Q: What does MACE-MPA-0 (machine-learned potential) give for the (11-20) surface of MgPtO2 (space group R-3m) (5.9 Å film)?
A: The surface energy is 0.89 J/m2.

Q: What does Buckingham (force field) give for brookite titanium dioxide(0 1 0) (space group Pbca, #61) (4.6 Å thick layer)?
A: The surface energy is 2.11 J/m2.
As measured, TiO2 (brookite, Pbca) has a mean surface energy of 1 J/m² (calorimetry).

Q: What does WC give for ordered NbAs0.5P0.5(0 1 0) (space group Imm2, #44) (8.5 Å thick layer) (remark: doubtful: it includes the strain energy of another functional's geometry)?
A: The surface energy is 2.78 J/m2.

Task: estimate the PBEsol result for a (1 0 0) slab of W2MoSi6 (tungsten molybdenum silicide) (space group C2/m, #12) (3.9 Å thick layer).
Answer: surface energy 2.52 J/m2